{"formula": "V5B6", "sg": "Cmmm", "case": "compare: mixture", "xc": "RPBE against the same mixture relaxed again", "E_RPBE(compound) − E_RPBE(competing-phase mixture) [meV/atom]": 4}
{"formula": "orthorhombic Ni3 Si2", "sg": "Cmcm, no. 63", "case": "compare: mixture", "xc": "RPBE against the same mixture relaxed again", "E_RPBE(compound) − E_RPBE(competing-phase mixture) [meV/atom]": 7}
{"formula": "tetragonal Al4 Co1 Pr2 Si2", "sg": "I4/mmm, no. 139", "case": "compare: mixture", "xc": "RPBE against the same mixture relaxed again", "E_RPBE(compound) − E_RPBE(competing-phase mixture) [meV/atom]": 22}
{"formula": "Ta7Co6 μ phase", "case": "compare: mixture", "xc": "RPBE against the same mixture relaxed again", "E_RPBE(compound) − E_RPBE(competing-phase mixture) [meV/atom]": -76}
{"formula": "rhombohedral C1 N3 Sc8", "sg": "R-3m, no. 166", "case": "compare: mixture", "xc": "RPBE against the same mixture relaxed again", "E_RPBE(compound) − E_RPBE(competing-phase mixture) [meV/atom]": 8}
{"formula": "Y2O2(O2)", "sg": "C2/m", "case": "compare: mixture", "xc": "RPBE against the same mixture relaxed again", "E_RPBE(compound) − E_RPBE(competing-phase mixture) [meV/atom]": 65}
{"formula": "Ca3Bi2Te6", "sg": "R-3m", "case": "compare: mixture", "xc": "RPBE against the same mixture relaxed again", "E_RPBE(compound) − E_RPBE(competing-phase mixture) [meV/atom]": 13}
{"formula": "tetragonal N5 Ta4", "sg": "I4/m, no. 87", "case": "compare: mixture", "xc": "RPBE against the same mixture relaxed again", "E_RPBE(compound) − E_RPBE(competing-phase mixture) [meV/atom]": 42}
{"formula": "orthorhombic Ge4 Ti5", "sg": "Pnma, no. 62", "case": "compare: mixture", "xc": "RPBE against the same mixture relaxed again", "E_RPBE(compound) − E_RPBE(competing-phase mixture) [meV/atom]": -15}
{"formula": "MgPtSi", "sg": "Pnma", "case": "compare: mixture", "xc": "RPBE against the same mixture relaxed again", "E_RPBE(compound) − E_RPBE(competing-phase mixture) [meV/atom]": 7}
{"formula": "Ti6NbRh5", "sg": "Immm", "case": "compare: mixture", "xc": "RPBE against the same mixture relaxed again", "E_RPBE(compound) − E_RPBE(competing-phase mixture) [meV/atom]": -20}
{"formula": "Mg3PdCu", "sg": "Cmcm", "case": "compare: mixture", "xc": "RPBE against the same mixture relaxed again", "E_RPBE(compound) − E_RPBE(competing-phase mixture) [meV/atom]": 32}
{"formula": "Li8Ag5 γ-brass", "case": "compare: mixture", "xc": "RPBE against the same mixture relaxed again", "E_RPBE(compound) − E_RPBE(competing-phase mixture) [meV/atom]": -5}
{"formula": "cubic Ca3 Ga4 Rh4", "sg": "I-43m, no. 217", "case": "compare: mixture", "xc": "RPBE against the same mixture relaxed again", "E_RPBE(compound) − E_RPBE(competing-phase mixture) [meV/atom]": 27}
{"formula": "monoclinic C1 Ge23 O48", "sg": "C2, no. 5", "case": "compare: mixture", "xc": "RPBE against the same mixture relaxed again", "E_RPBE(compound) − E_RPBE(competing-phase mixture) [meV/atom]": -41}
{"formula": "kotulskite (PdTe)", "sg": "P63/mmc", "case": "compare: mixture", "xc": "RPBE against the same mixture relaxed again", "E_RPBE(compound) − E_RPBE(competing-phase mixture) [meV/atom]": 18}
{"formula": "hexagonal Hf5 Ni1 Sn3", "sg": "P63/mcm, no. 193", "case": "compare: mixture", "xc": "RPBE against the same mixture relaxed again", "E_RPBE(compound) − E_RPBE(competing-phase mixture) [meV/atom]": 29}
{"formula": "L21 LaCu2In", "case": "compare: mixture", "xc": "RPBE against the same mixture relaxed again", "E_RPBE(compound) − E_RPBE(competing-phase mixture) [meV/atom]": 25}
{"formula": "C54 TiGe2", "case": "compare: mixture", "xc": "RPBE against the same mixture relaxed again", "E_RPBE(compound) − E_RPBE(competing-phase mixture) [meV/atom]": 12}
{"formula": "orthorhombic Co1 Ga4 Sr1", "sg": "Pmma, no. 51", "case": "compare: mixture", "xc": "RPBE against the same mixture relaxed again", "E_RPBE(compound) − E_RPBE(competing-phase mixture) [meV/atom]": 19}
{"formula": "η-Nb3Cr3C", "case": "compare: mixture", "xc": "RPBE against the same mixture relaxed again", "E_RPBE(compound) − E_RPBE(competing-phase mixture) [meV/atom]": 19}
{"formula": "orthorhombic Ba2 Ga2 O5", "sg": "Pbca, no. 61", "case": "compare: mixture", "xc": "RPBE against the same mixture relaxed again", "E_RPBE(compound) − E_RPBE(competing-phase mixture) [meV/atom]": 45}
{"formula": "rhombohedral Ge6 In1 Te8", "sg": "R-3, no. 148", "case": "compare: mixture", "xc": "RPBE against the same mixture relaxed again", "E_RPBE(compound) − E_RPBE(competing-phase mixture) [meV/atom]": 74}
{"formula": "cubic In32 N1 P31", "sg": "P-43m, no. 215", "case": "compare: mixture", "xc": "RPBE against the same mixture relaxed again", "E_RPBE(compound) − E_RPBE(competing-phase mixture) [meV/atom]": 20}
{"formula": "rhombohedral Ag6 Pt1", "sg": "R-3m, no. 166", "case": "compare: mixture", "xc": "RPBE against the same mixture relaxed again", "E_RPBE(compound) − E_RPBE(competing-phase mixture) [meV/atom]": 44}
{"formula": "Sr3Ca2Bi3", "sg": "P63/mcm", "case": "compare: mixture", "xc": "RPBE against the same mixture relaxed again", "E_RPBE(compound) − E_RPBE(competing-phase mixture) [meV/atom]": 9}
{"formula": "monoclinic Cu1 Sb3 Sn2", "sg": "Cc, no. 9", "case": "compare: mixture", "xc": "RPBE against the same mixture relaxed again", "E_RPBE(compound) − E_RPBE(competing-phase mixture) [meV/atom]": 13}
{"formula": "Zr3AlC2 MAX phase", "case": "compare: mixture", "xc": "RPBE against the same mixture relaxed again", "E_RPBE(compound) − E_RPBE(competing-phase mixture) [meV/atom]": 0.0}
{"formula": "Ti2ZnN", "sg": "Cmcm", "case": "compare: mixture", "xc": "RPBE against the same mixture relaxed again", "E_RPBE(compound) − E_RPBE(competing-phase mixture) [meV/atom]": -19}
{"formula": "rhombohedral Ga2 Hf5 N3", "sg": "R-3m, no. 166", "case": "compare: mixture", "xc": "RPBE against the same mixture relaxed again", "E_RPBE(compound) − E_RPBE(competing-phase mixture) [meV/atom]": 13}
{"formula": "cubic Al13 Cr4 Si4", "sg": "F-43m, no. 216", "case": "compare: mixture", "xc": "RPBE against the same mixture relaxed again", "E_RPBE(compound) − E_RPBE(competing-phase mixture) [meV/atom]": -42}